DFT results

Q: What does HISS give for the Cl_O defect in a-In-Ga-Zn-O with a cation ratio of In:Ga:Zn = 1:4:1 (O site, originally CN = 3 with r(O–Ga) = 1.83, 1.87 Å and r(O–In) = 2.25 Å) (remark: a learned potential made the glass; not checked against measurements; one site in one model)?
A: The reaction energy of filling the O vacancy (negative if favourable) (from ½Cl2, charge 0 when empty and +1 when filled, Fermi level at the conduction band minimum) is -1.85 eV and the reaction energy of filling the O vacancy (negative if favourable) (from ½Cl2, charge +2 when empty and +1 when filled, Fermi level at the conduction band minimum) is -3.46 eV.

Q: What does DFT-HSE06 give for N on O's site in amorphous In-Ga-Zn oxide (In:Ga:Zn = 2:1:1) (at an O site originally bonded to Ga at 1.87 Å, In at 2.10 Å, In at 2.25 Å) (remark: a learned potential made the glass; not checked against measurements, and a related check on crystals missed; one site in one model)?
A: The reaction energy of filling the O vacancy (negative if favourable) (from ½N2, charge 0 when empty and -1 when filled, Fermi level at the conduction band minimum) is 0.35 eV and the reaction energy of filling the O vacancy (negative if favourable) (from ½N2, charge +2 when empty and -1 when filled, Fermi level at the conduction band minimum) is 0.62 eV.

Task: estimate the HISS result for the F_O defect in a-In-Ga-Zn-O with a cation ratio of In:Ga:Zn = 4:2:3 (at the oxygen site bound to gallium at 1.89 and 1.92 Å and to indium at 2.29 and 2.30 Å prior to defect formation) (remark: a learned potential made the glass; not checked against measurements; one site in one model).
Answer: reaction energy of filling the O vacancy (negative if favourable) (from ½F2, charge 0 when empty and +1 when filled, Fermi level at the conduction band minimum) -5.12 eV and reaction energy of filling the O vacancy (negative if favourable) (from ½F2, charge +2 when empty and +1 when filled, Fermi level at the conduction band minimum) -4.52 eV

Task: estimate the HISS result for F on O's site in amorphous In-Ga oxide (In:Ga = 1:1) (at an O site originally bonded to In at 2.05 Å, In at 2.06 Å, In at 2.09 Å) (remark: a learned potential made the glass; not checked against measurements; one site in one model).
Answer: reaction energy of filling the O vacancy (negative if favourable) (from ½F2, charge 0 when empty and +1 when filled, Fermi level at the conduction band minimum) -3.89 eV and reaction energy of filling the O vacancy (negative if favourable) (from ½F2, charge +2 when empty and +1 when filled, Fermi level at the conduction band minimum) -6.02 eV

Task: estimate the HSE06 (relaxed in HSE06) result for the N_O defect in a-In-Ga-Zn-O with a cation ratio of In:Ga:Zn = 5:1:6 (O site with Zn–O bonds of 1.99 and 2.12 Å and In–O bonds of 2.05 and 2.31 Å before substitution) (remark: a learned potential made the glass; not checked against measurements, and a related check on crystals missed; one site in one model).
Answer: reaction energy of filling the O vacancy (negative if favourable) (from ½N2, charge 0 when empty and -1 when filled, Fermi level at the conduction band minimum) 1.36 eV and reaction energy of filling the O vacancy (negative if favourable) (from ½N2, charge +2 when empty and -1 when filled, Fermi level at the conduction band minimum) 0.83 eV

Q: What does DD-PBE0 give for Cl on O's site in amorphous Ga-Zn oxide (Ga:Zn = 1:5) (at an O site originally bonded to Zn at 1.82 Å, Zn at 2.05 Å, Zn at 2.12 Å, Zn at 2.18 Å) (remark: a learned potential made the glass; not checked against measurements; one site in one model)?
A: The reaction energy of filling the O vacancy (negative if favourable) (from ½Cl2, charge 0 when empty and +1 when filled, Fermi level at the conduction band minimum) is -1.56 eV and the reaction energy of filling the O vacancy (negative if favourable) (from ½Cl2, charge +2 when empty and +1 when filled, Fermi level at the conduction band minimum) is -2.92 eV.

Q: What does HISS give for nitrogen substituting for oxygen in amorphous indium zinc oxide with In:Zn = 2:1 (on a fourfold-coordinated O site with In neighbors at 2.10, 2.18, 2.26 and 2.26 Å in the defect-free host) (remark: a learned potential made the glass; not checked against measurements, and a related check on crystals missed; one site in one model)?
A: The reaction energy of filling the O vacancy (negative if favourable) (from ½N2, charge 0 when empty and -1 when filled, Fermi level at the conduction band minimum) is 0.68 eV and the reaction energy of filling the O vacancy (negative if favourable) (from ½N2, charge +2 when empty and -1 when filled, Fermi level at the conduction band minimum) is 0.75 eV.

Task: estimate the HISS result for F on O's site in amorphous In-Ga-Zn oxide (In:Ga:Zn = 3:2:1) (at an O site originally bonded to Ga at 1.97 Å, In at 2.12 Å, In at 2.19 Å, In at 2.22 Å) (remark: a learned potential made the glass; not checked against measurements; one site in one model).
Answer: reaction energy of filling the O vacancy (negative if favourable) (from ½F2, charge 0 when empty and +1 when filled, Fermi level at the conduction band minimum) -5.07 eV and reaction energy of filling the O vacancy (negative if favourable) (from ½F2, charge +2 when empty and +1 when filled, Fermi level at the conduction band minimum) -5.46 eV

Q: What does DFT-r2SCAN give for nitrogen substituting for oxygen in amorphous gallium zinc oxide with Ga:Zn = 2:1 (host O site with Ga/Zn/Zn/Ga neighbours originally at 1.94/1.97/1.98/2.13 Å) (remark: a learned potential made the glass; not checked against measurements, and a related check on crystals missed; one site in one model)?
A: The reaction energy of filling the O vacancy (negative if favourable) (from ½N2, charge 0 when empty and -1 when filled, Fermi level at the conduction band minimum) is -1.10 eV and the reaction energy of filling the O vacancy (negative if favourable) (from ½N2, charge +2 when empty and -1 when filled, Fermi level at the conduction band minimum) is -1.34 eV.

Task: estimate the DFT-HSE06 result for chlorine incorporated in place of oxygen in a low-density amorphous InGaZnO₄ network (mass density 4.75 g/cm³) (average over sites) (remark: a learned potential made the glass; not checked against measurements; the sites that gave a value needn't be typical).
Answer: reaction energy of filling the O vacancy (negative if favourable) (from ½Cl2, charge 0 when empty and +1 when filled, Fermi level at the conduction band minimum) -1.72 eV and reaction energy of filling the O vacancy (negative if favourable) (from ½Cl2, charge +2 when empty and +1 when filled, Fermi level at the conduction band minimum) -2.57 eV

Task: estimate the DFT-HSE06 result for fluorine substituting for oxygen in amorphous gallium zinc oxide with Ga:Zn = 1:2 (on a fourfold-coordinated O site with Zn neighbors at 1.96, 1.97, 1.99 and 2.00 Å in the defect-free host) (remark: a learned potential made the glass; not checked against measurements; one site in one model).
Answer: reaction energy of filling the O vacancy (negative if favourable) (from ½F2, charge 0 when empty and +1 when filled, Fermi level at the conduction band minimum) -4.07 eV and reaction energy of filling the O vacancy (negative if favourable) (from ½F2, charge +2 when empty and +1 when filled, Fermi level at the conduction band minimum) -4.96 eV

Task: estimate the DFT-HSE06 result for F on O's site in amorphous In2O3 (at an O site originally bonded to In at 2.10 Å, In at 2.18 Å, In at 2.21 Å, In at 2.22 Å) (remark: a learned potential made the glass; not checked against measurements; one site in one model).
Answer: reaction energy of filling the O vacancy (negative if favourable) (from ½F2, charge +2 when empty and +1 when filled, Fermi level at the conduction band minimum) -3.10 eV

Task: estimate the DFT-r2SCAN result for the F_O defect in a-In-Ga-Zn-O with a cation ratio of In:Ga:Zn = 10:1:1 (O site originally coordinated by Zn (2.03 Å) and three In (2.13, 2.16 and 2.37 Å)) (remark: a learned potential made the glass; not checked against measurements; one site in one model).
Answer: reaction energy of filling the O vacancy (negative if favourable) (from ½F2, charge 0 when empty and +1 when filled, Fermi level at the conduction band minimum) -4.63 eV and reaction energy of filling the O vacancy (negative if favourable) (from ½F2, charge +2 when empty and +1 when filled, Fermi level at the conduction band minimum) -3.93 eV

Q: What does HSE06 (relaxed in HSE06) give for the F_O defect in a-In-Ga-Zn-O with a cation ratio of In:Ga:Zn = 4:1:1 (O site, originally CN = 3 with r(O–Ga) = 1.85, 1.87 Å and r(O–In) = 2.13 Å) (remark: a learned potential made the glass; not checked against measurements; one site in one model)?
A: The reaction energy of filling the O vacancy (negative if favourable) (from ½F2, charge 0 when empty and +1 when filled, Fermi level at the conduction band minimum) is -4.39 eV and the reaction energy of filling the O vacancy (negative if favourable) (from ½F2, charge +2 when empty and +1 when filled, Fermi level at the conduction band minimum) is -3.81 eV.

Q: What does DFT-HSE06 give for F on O's site in amorphous In-Ga oxide (In:Ga = 1:5) (at an O site originally bonded to Ga at 1.87 Å, Ga at 1.89 Å, In at 2.13 Å) (remark: a learned potential made the glass; not checked against measurements; one site in one model)?
A: The reaction energy of filling the O vacancy (negative if favourable) (from ½F2, charge 0 when empty and +1 when filled, Fermi level at the conduction band minimum) is -4.35 eV.

Q: What does DFT-HSE06 give for the F_O defect in a-In-Ga-Zn-O with a cation ratio of In:Ga:Zn = 1:1:4 (O site, originally CN = 3 with r(O–Ga) = 1.85, 1.85 Å and r(O–Zn) = 1.92 Å) (remark: a learned potential made the glass; not checked against measurements; one site in one model)?
A: The reaction energy of filling the O vacancy (negative if favourable) (from ½F2, charge 0 when empty and +1 when filled, Fermi level at the conduction band minimum) is -4.40 eV and the reaction energy of filling the O vacancy (negative if favourable) (from ½F2, charge +2 when empty and +1 when filled, Fermi level at the conduction band minimum) is -4.69 eV.